Simulation summary

Cs1 Rb1 Se1 in F-43m by HSE06 -> cell length a 8.276 Å, crystallographic density Dx 3.484 g/cm³, mean distance to the closest neighbouring atom 3.584 Å
antimonselite (Sb2Se3), under biaxial strain of -3% in the (010) plane by HSE06+D3 -> cell length a 11.70 Å, lattice parameter b 4.017 Å, length of lattice vector c 11.21 Å, crystallographic density Dx 6.061 g/cm³, mean distance to the closest neighbouring atom 2.635 Å, shortest Se nearest-neighbour distance 2.588 Å [experiment: Sb2Se3 (Pnma): a = 11.68 Å (300 K, on the paper's own axes); unstrained Sb2Se3 (orthorhombic, Pnma): density 5.81 g/cm³]
ordered In0.5Al0.5S in P-1 by GGA-PBEsol -> cell length a 5.881 Å, lattice parameter b 6.336 Å, length of lattice vector c 6.350 Å, crystallographic density Dx 3.680 g/cm³, mean distance to the closest neighbouring atom 2.432 Å
Ge1 Li1 Na1 Se4 Zn1 in Pc by r²SCAN -> cell length a 6.715 Å, lattice parameter b 7.053 Å, length of lattice vector c 10.92 Å, crystallographic density Dx 3.929 g/cm³, mean distance to the closest neighbouring atom 2.449 Å, lattice parameter β (conventional cell) 127.7 °
Ag2 Cd1 Se3 Si1 Te1 in Cm by HSE06 -> cell length a 8.507 Å, lattice parameter b 8.345 Å, length of lattice vector c 7.431 Å, crystallographic density Dx 5.481 g/cm³, mean distance to the closest neighbouring atom 2.461 Å, lattice parameter β (conventional cell) 124.1 °
Cu1 In1 S1 Se1 in I2_12_12_1, -2.25% uniaxial deformation along [001] by r²SCAN -> cell length a 5.704 Å, lattice parameter b 5.712 Å, length of lattice vector c 11.16 Å, crystallographic density Dx 5.288 g/cm³, mean distance to the closest neighbouring atom 2.383 Å, shortest In nearest-neighbour distance 2.514 Å
ordered K0.75Rb0.25Cl in Cmmm by r²SCAN -> cell length a 9.026 Å, lattice parameter b 12.76 Å, length of lattice vector c 4.506 Å, crystallographic density Dx 2.206 g/cm³, mean distance to the closest neighbouring atom 3.161 Å [experiment: K0.75Rb0.25Cl (alloy, rock salt, Fm-3m): density 2.218 g/cm³ (300 K, X-ray density)]
Pb3 Se4 Sn1 in R-3m by r²SCAN -> cell length a 4.340 Å, length of lattice vector c 42.55 Å, crystallographic density Dx 7.579 g/cm³, mean distance to the closest neighbouring atom 3.061 Å, shortest Sn nearest-neighbour distance 3.025 Å, maximum distance from Sn to its first-shell neighbors 3.025 Å
Al3 N1 O3 in R-3m by r²SCAN -> cell length a 5.617 Å, length of lattice vector c 13.95 Å, crystallographic density Dx 3.735 g/cm³, mean distance to the closest neighbouring atom 1.849 Å [experiment: Al3 N1 O3 (cubic, Fd-3m): density 3.78 g/cm³ (calculated from lattice parameter)]
Ta1 Ti2 W5 in C2/m by r²SCAN -> cell length a 5.527 Å, lattice parameter b 8.987 Å, length of lattice vector c 5.527 Å, crystallographic density Dx 15.40 g/cm³, mean distance to the closest neighbouring atom 2.725 Å, lattice parameter β (conventional cell) 110.1 °
ordered In0.8Ga0.2P0.8Sb0.2 in R3m by r²SCAN -> cell length a 4.200 Å, length of lattice vector c 51.80 Å, crystallographic density Dx 4.876 g/cm³, mean distance to the closest neighbouring atom 2.529 Å
In1 Mg1 Y2 in Immm by r²SCAN -> cell length a 5.317 Å, lattice parameter b 5.318 Å, length of lattice vector c 7.521 Å, crystallographic density Dx 4.950 g/cm³, mean distance to the closest neighbouring atom 3.256 Å, average bond length from In to its 8 closest atoms 3.256 Å
Ba2SeTe in P4/mmm by HSE06 -> cell length a 4.847 Å, length of lattice vector c 6.858 Å, crystallographic density Dx 4.959 g/cm³, mean distance to the closest neighbouring atom 3.427 Å, average bond length from Te to its 6 closest atoms 3.428 Å
BaPdZn2Al in Imm2, at 2 GPa by r²SCAN -> cell length a 4.559 Å, lattice parameter b 4.464 Å, length of lattice vector c 10.42 Å, crystallographic density Dx 6.286 g/cm³, mean distance to the closest neighbouring atom 2.713 Å, mean bond length between the Al site and its 5 nearest neighbours 2.589 Å
Cr2 V3 W7 in Immm, under biaxial strain of +1.2% in the (100) plane by r²SCAN -> cell length a 4.293 Å, lattice parameter b 6.211 Å, length of lattice vector c 13.15 Å, crystallographic density Dx 14.62 g/cm³, mean distance to the closest neighbouring atom 2.639 Å, shortest Cr nearest-neighbour distance 2.638 Å
C1 Hf1 N2 Nb3 in Imm2 by r²SCAN -> cell length a 4.446 Å, lattice parameter b 4.471 Å, length of lattice vector c 8.804 Å, crystallographic density Dx 9.435 g/cm³, mean distance to the closest neighbouring atom 2.161 Å
ordered CaS0.5Se0.5 in P4/mmm by r²SCAN -> cell length a 4.121 Å, length of lattice vector c 5.828 Å, crystallographic density Dx 3.208 g/cm³, mean distance to the closest neighbouring atom 2.914 Å, shortest Ca nearest-neighbour distance 2.914 Å, maximum distance from Ca to its first-shell neighbors 2.914 Å
Ca1 Ir2 Zr2 in I4/mmm by r²SCAN -> cell length a 4.510 Å, length of lattice vector c 11.02 Å, crystallographic density Dx 8.992 g/cm³, mean distance to the closest neighbouring atom 2.789 Å
O8 Sn1 Sr1 V2 in P-3m1 by r²SCAN -> cell length a 5.565 Å, length of lattice vector c 6.873 Å, crystallographic density Dx 3.929 g/cm³, mean distance to the closest neighbouring atom 1.799 Å, shortest O nearest-neighbour distance 1.631 Å, maximum distance from O to its first-shell neighbors 1.731 Å
Cr3WSb8 in P422, -2.4% biaxial strain in the (110) plane by r²SCAN -> cell length a 6.596 Å, length of lattice vector c 5.835 Å, crystallographic density Dx 8.600 g/cm³, mean distance to the closest neighbouring atom 2.848 Å, shortest Cr nearest-neighbour distance 2.854 Å, maximum distance from Cr to its first-shell neighbors 2.974 Å
Ag3 Ca1 Ga2 in Cmmm by r²SCAN -> cell length a 5.301 Å, lattice parameter b 9.751 Å, length of lattice vector c 4.519 Å, crystallographic density Dx 7.154 g/cm³, mean distance to the closest neighbouring atom 2.776 Å, shortest Ag nearest-neighbour distance 2.715 Å
C1 Nb2 Zn1 in P6_3/mmc by r²SCAN -> cell length a 3.137 Å, length of lattice vector c 13.63 Å, crystallographic density Dx 7.523 g/cm³, mean distance to the closest neighbouring atom 2.345 Å, shortest C nearest-neighbour distance 2.176 Å, maximum distance from C to its first-shell neighbors 2.176 Å
Al2 O3 S3 Si2 in P1 by r²SCAN -> cell length a 5.245 Å, lattice parameter b 5.269 Å, length of lattice vector c 6.048 Å, crystallographic density Dx 2.934 g/cm³, mean distance to the closest neighbouring atom 1.858 Å
ordered Ge0.5Si0.5O2 in Cmmm, under biaxial strain of -0.8% in the (010) plane by r²SCAN -> cell length a 5.999 Å, lattice parameter b 6.126 Å, length of lattice vector c 2.753 Å, crystallographic density Dx 5.406 g/cm³, mean distance to the closest neighbouring atom 1.792 Å, shortest Si nearest-neighbour distance 1.777 Å
Br4 Hg1 Pb1 Tl2 in C2/m by r²SCAN -> cell length a 13.86 Å, lattice parameter b 4.531 Å, length of lattice vector c 9.458 Å, crystallographic density Dx 6.829 g/cm³, mean distance to the closest neighbouring atom 3.131 Å, lattice parameter β (conventional cell) 111.5 °
Ca1 Mg1 Se3 Sr1 in C2/c by HSE06 -> cell length a 7.284 Å, lattice parameter b 12.50 Å, length of lattice vector c 7.276 Å, crystallographic density Dx 4.162 g/cm³, mean distance to the closest neighbouring atom 2.852 Å, lattice parameter β (conventional cell) 110.4 °
Ni3 O6 Pt1 in R3, under biaxial strain of +2% in the (0001) plane by r²SCAN -> cell length a 5.091 Å, length of lattice vector c 13.20 Å, crystallographic density Dx 7.853 g/cm³, mean distance to the closest neighbouring atom 1.941 Å, shortest O nearest-neighbour distance 1.918 Å, maximum distance from O to its first-shell neighbors 2.174 Å
F1 La1 O3 Te1 in P-1, +0.5% uniaxial deformation along [100] by r²SCAN -> cell length a 4.654 Å, lattice parameter b 6.936 Å, length of lattice vector c 7.405 Å, crystallographic density Dx 4.701 g/cm³, mean distance to the closest neighbouring atom 2.028 Å, shortest Te nearest-neighbour distance 1.847 Å
Mg1 Pb3 Se2 Te2 in R3m by GGA-PBEsol -> cell length a 4.328 Å, length of lattice vector c 42.73 Å, crystallographic density Dx 7.610 g/cm³, mean distance to the closest neighbouring atom 3.005 Å
ordered Ga0.75Al0.25P0.5Sb0.5 in R3m, -1.2% uniaxial deformation along [11-20] by r²SCAN -> cell length a 4.112 Å, length of lattice vector c 40.37 Å, crystallographic density Dx 4.602 g/cm³, mean distance to the closest neighbouring atom 2.455 Å, shortest Ga nearest-neighbour distance 2.368 Å, maximum distance from Ga to its first-shell neighbors 2.654 Å
ordered Hg0.5Zn0.5SnSb2 in I-4 by r²SCAN -> cell length a 6.428 Å, length of lattice vector c 12.86 Å, crystallographic density Dx 6.193 g/cm³, mean distance to the closest neighbouring atom 2.722 Å
Al1 Pd2 Sr1 in Pmmn by r²SCAN -> cell length a 4.281 Å, lattice parameter b 6.936 Å, length of lattice vector c 5.955 Å, crystallographic density Dx 6.150 g/cm³, mean distance to the closest neighbouring atom 2.718 Å